polar Pca2₁ ZrO₂ with cation-site Gd and anion-site F fractions of 3.12% and 1.56% respectively (stress-free, one quasi-random Zr31GdO63F cell, uniform polarization reversal through the tetragonal structure) was studied in DFT (LDA) (remark: not checked against measurements), where its switching barrier equals 37.0 meV per formula unit, its energy of the reversed state relative to the start, with the dopants left in place equals 2.8 meV per formula unit and its spontaneous polarization (half the charge switched along c) equals 54.3 μC/cm².
charge-compensated Al/Ti co-doped polar orthorhombic Hf₀.₅Zr₀.₅O₂ (Pca2_1) with Al on 12.5% and Ti on 6.25% of cation sites and vacancies on 3.12% of O sites (stress-free, one quasi-random Hf13Zr13Al4Ti2O62 cell, uniform polarization reversal with the polar and spacer layers swapping roles) was studied in DFT (r2SCAN) (remark: not checked against measurements; a more distorted form of the stress-free polar phase is lower), where its switching barrier equals 35.9 meV per formula unit, its energy of the reversed state relative to the start, with the dopants left in place equals 3.7 meV per formula unit and its spontaneous polarization (half the charge switched along c) equals 36.6 μC/cm².
wurtzite Al₀.₆₇Sc₀.₃₃N alloyed with Gd at 2.08% of the cation sites (stress-free, one quasi-random Al31Sc16GdN48 cell, uniform polarization reversal through the layered hexagonal structure) was studied in r2SCAN+rVV10 (remark: not checked against measurements), where its switching barrier equals 89.8 meV per formula unit and its energy of the reversed state relative to the start, with the dopants left in place equals 5.8 meV per formula unit.
Pca2₁ Hf₀.₅Zr₀.₅O₂ with 18.8% Sn on the cation sites (stress-free, one quasi-random Hf13Zr13Sn6O64 cell, uniform polarization reversal with oxygen crossing the cation planes, through Pbcm) was studied in r2SCAN+rVV10 (remark: not checked against measurements), where its switching barrier equals 147.5 meV per formula unit, its energy of the reversed state relative to the start, with the dopants left in place equals 2.0 meV per formula unit and its spontaneous polarization (half the charge switched along c) equals 74.1 μC/cm².
Within r2SCAN+rVV10, wurtzite AlN with oxygen substituted on 6.25% of anion sites and a compensating cation-vacancy concentration of 2.08% of cation sites (stress-free, Al47N45O3 cell, uniform polarization reversal through the layered hexagonal structure) (remark: not checked against measurements) is found to have a switching barrier of 207.3 meV per formula unit and an energy of the reversed state relative to the start, with the dopants left in place of 0.0 meV per formula unit.
Within r2SCAN+rVV10, Mg-doped wurtzite ZnO with Mg on 25% of cation sites, filling adjacent (0001) planes one after another (stress-free, Zn36Mg12O48 cell, uniform polarization reversal through the layered hexagonal structure) (remark: not checked against measurements) is found to have a switching barrier of 64.3 meV per formula unit and an energy of the reversed state relative to the start, with the dopants left in place of 0.0 meV per formula unit.
wurtzite GaN with Gd on 8.33% of the cation sites (stress-free, one quasi-random Ga44Gd4N48 cell, lowest unconstrained path found for polarization reversal in 48 formula units) was studied in r2SCAN+rVV10 (remark: not checked against measurements), where its switching barrier equals 100.0 meV per formula unit.
polar orthorhombic (Pca21) ZrO2 with Si on 3.12% of the cation sites and uncompensated vacancies on 1.56% of the O sites (stress-free, one quasi-random Zr31SiO63 cell, uniform polarization reversal with oxygen crossing the cation planes, through Pbcm) was studied in r2SCAN+rVV10 (remark: not checked against measurements), where its switching barrier equals 141.2 meV per formula unit, its energy of the reversed state relative to the start, with the dopants left in place equals 19.3 meV per formula unit and its spontaneous polarization (half the charge switched along c) equals 70.5 μC/cm².
wurtzite AlN with La on 8.33% of the cation sites ((0001) film at 0% biaxial strain, one quasi-random Al44La4N48 cell, uniform polarization reversal through the layered hexagonal structure) was studied in DFT (r2SCAN) (remark: not checked against measurements), where its switching barrier equals 444.3 meV per formula unit, its energy of the reversed state relative to the start, with the dopants left in place equals 1.0 meV per formula unit and its spontaneous polarization (half the charge switched along c) equals 127.0 μC/cm².
Pca2₁ Hf₀.₅Zr₀.₅O₂ with 6.25% Ce on the cation sites ((111) film at -2% biaxial strain, one quasi-random Hf15Zr15Ce2O64 cell, uniform polarization reversal with oxygen crossing the cation planes, through Pbcm) was studied in DFT (r2SCAN) (remark: not checked against measurements), where its switching barrier equals 144.2 meV per formula unit, its energy of the reversed state relative to the start, with the dopants left in place equals 6.2 meV per formula unit and its spontaneous polarization (half the charge switched along c) equals 68.0 μC/cm².
Within r2SCAN+rVV10, wurtzite GaN alloyed with Gd at 16.7% of the cation sites ((0001) film at -3% biaxial strain, one quasi-random Ga40Gd8N48 cell, uniform polarization reversal through the layered hexagonal structure) (remark: not checked against measurements) is found to have a switching barrier of 547.7 meV per formula unit and an energy of the reversed state relative to the start, with the dopants left in place of 6.3 meV per formula unit.
Within HSE06 on r2SCAN+rVV10 geometries, wurtzite Al0.75Sc0.25N with Ga on 8.33% of the cation sites ((0001) film at 0% biaxial strain, one quasi-random Al32Sc12Ga4N48 cell, uniform polarization reversal through the layered hexagonal structure) (remark: not checked against measurements) is found to have a switching barrier of 306.9 meV per formula unit.
charge-compensated La/Y co-doped polar orthorhombic Hf₀.₅Zr₀.₅O₂ (Pca2_1) with La on 6.25% and Y on 6.25% of cation sites and vacancies on 3.12% of O sites (stress-free, one quasi-random Hf14Zr14La2Y2O62 cell, uniform polarization reversal with oxygen crossing the cation planes, through Pbcm) was studied in r2SCAN+rVV10 (remark: not checked against measurements), where its switching barrier equals 157.7 meV per formula unit, its energy of the reversed state relative to the start, with the dopants left in place equals 36.7 meV per formula unit and its spontaneous polarization (half the charge switched along c) equals 70.2 μC/cm².
wurtzite GaN with Sc on 33.3% of the cation sites, with the dopants filling whole columns along c (stress-free, Ga32Sc16N48 cell, lowest unconstrained path found for polarization reversal in 48 formula units) was studied in HSE06 on r2SCAN+rVV10 geometries (remark: not checked against measurements), where its switching barrier equals 83.8 meV per formula unit.
Within r2SCAN+rVV10, Pca2₁ Hf₀.₅Zr₀.₅O₂ with 6.25% Si on the cation sites ((001) film at -3% biaxial strain, one quasi-random Hf15Zr15Si2O64 cell, lowest unconstrained path found for polarization reversal in 32 formula units) (remark: not checked against measurements) is found to have a switching barrier of 23.5 meV per formula unit.
Within DFT (r2SCAN), polar orthorhombic (Pca21) ZrO2 with Ge on 6.25% of the cation sites ((001) film at 0% biaxial strain, one quasi-random Zr30Ge2O64 cell, lowest unconstrained path found for polarization reversal in 32 formula units) (remark: not checked against measurements) is found to have a switching barrier of 6.0 meV per formula unit.
polar Pca2₁ HfO₂ containing Be on 6.25% of cation sites together with compensating O-site vacancies on 3.12% of O sites (stress-free, one quasi-random Hf30Be2O62 cell, uniform polarization reversal with the polar and spacer layers swapping roles) was studied in DFT (r2SCAN) (remark: not checked against measurements; another path to the same state is lower), where its switching barrier equals 50.3 meV per formula unit.
polar orthorhombic (Pca21) ZrO2 with Cd on 3.12% of the cation sites and compensating vacancies on 1.56% of the O sites (stress-free, one quasi-random Zr31CdO63 cell, uniform polarization reversal with the polar and spacer layers swapping roles) was studied in HSE06 on r2SCAN+rVV10 geometries (remark: not checked against measurements), where its switching barrier equals 39.8 meV per formula unit.
(Zn, Ta)-codoped w-AlN with Zn on 33.3% and Ta on 16.7% of cation sites (stress-free, one quasi-random Al24Zn16Ta8N48 cell, lowest unconstrained path found for polarization reversal in 48 formula units) was studied in r2SCAN+rVV10 (remark: not checked against measurements), where its switching barrier equals 44.5 meV per formula unit.
polar Pca2₁ Hf₀.₅Zr₀.₅O₂ containing Ga on 12.5% of cation sites together with compensating O-site vacancies on 3.12% of O sites (stress-free, one quasi-random Hf14Zr14Ga4O62 cell, uniform polarization reversal with oxygen crossing the cation planes, through Pbcm) was studied in DFT-PBEsol (remark: not checked against measurements; includes an atom's hop to another site), where its switching barrier equals 137.8 meV per formula unit, its energy of the reversed state relative to the start, with the dopants left in place equals 16.1 meV per formula unit and its spontaneous polarization (half the charge switched along c) equals 75.5 μC/cm².
polar Pca2₁ HfO₂ containing Ca on 3.12% of cation sites together with compensating O-site vacancies on 1.56% of O sites ((001) film at +2% biaxial strain, one quasi-random Hf31CaO63 cell, uniform polarization reversal with the polar and spacer layers swapping roles) was studied in r2SCAN+rVV10 (remark: not checked against measurements; the path passes a structure below both polar states), where its switching barrier equals 17.3 meV per formula unit.
Within DFT-PBEsol, wurtzite GaN alloyed with Sc at 20.8% of the cation sites (stress-free, one quasi-random Ga38Sc10N48 cell, lowest unconstrained path found for polarization reversal in 48 formula units) (remark: not checked against measurements) is found to have a switching barrier of 91.6 meV per formula unit.
Within HSE06 on r2SCAN+rVV10 geometries, Pca2₁ HfO₂ with 6.25% Si on the cation sites ((001) film at 0% biaxial strain, one quasi-random Hf30Si2O64 cell, lowest unconstrained path found for polarization reversal in 32 formula units) (remark: not checked against measurements; the path passes a structure below both polar states) is found to have a switching barrier of 6.8 meV per formula unit.
polar Pca2₁ HfO₂ containing Sm on 6.25% of cation sites together with compensating O-site vacancies on 1.56% of O sites (stress-free, one quasi-random Hf30Sm2O63 cell, lowest unconstrained path found for polarization reversal in 32 formula units) was studied in r2SCAN+rVV10 (remark: not checked against measurements), where its switching barrier equals 48.1 meV per formula unit.